Computed values

Within DFT-r2SCAN, the (10-11) surface plane of BaZnSi (space group P6₃/mmc, No. 194) (outermost layer a half layer of Ba, subsurface Zn) is found to have a tensile surface stress averaged over directions of 0.3 N/m.
The (101) surface plane of Nb₄CoP (space group P4/mcc, No. 124) (outermost layer 2 Nb, subsurface CoP) was studied in DFT-r2SCAN, where its tensile surface stress averaged over directions equals 3.0 N/m.
The (100) surface plane of VW₂Mo₅ (space group I4/mmm, No. 139) (outermost layer a half layer of Mo, subsurface VW₂Mo) was studied in DFT-r2SCAN, where its tensile surface stress averaged over directions equals 2.9 N/m.
The (101) surface plane of UTeSe (space group Pnma, No. 62) (outermost layer Te, subsurface U) was studied in r²SCAN+rVV10, where its tensile surface stress averaged over directions equals 0.7 N/m.